First-principles data

Task: estimate the PBEsol ΔSCF on r2SCAN+rVV10 geometries result for a surface Si atom (bonded to O and 2 Si, and to C of the adsorbate; 1.4 Å below the adsorbate-free surface's top heavy atom) beside reacted C2H2 (inserted into a surface Si-Si bond) on OH/H-terminated Si(100)-(2×1) (one of each per dimer, all OH on the same side of the dimer row) (surface coverage 0.85 nm⁻²) (remark: the surface is metastable, as it has a lower form; other products may be lower).
Answer: E_B(Si 2p3/2) (adsorbate-free surface E_vac = 0, calibrated to one experimental line) 104.70 eV and XPS chemical shift of Si 2p3/2 from the substrate component 0.99 eV